Simulation summary

At the r²SCAN level, ScPS [Cmce, No. 64] shows a ρ of 3.56 g/cm3, an E$_{coh}$ per atom of 5.02 eV atom⁻¹ and a total DOS at the Fermi energy of 0.00 per eV per atom.
According to r²SCAN, LuYPd$_{2}$ [Fm$\bar{3}$m, No. 225] has a ρ of 9.57 g/cm3, an E$_{compound}$ − E$_{competing}$ phases of 24 meV/atom, an E$_{coh}$ per atom of 5.07 eV atom⁻¹ and a total DOS at the Fermi energy of 0.54 per eV per atom.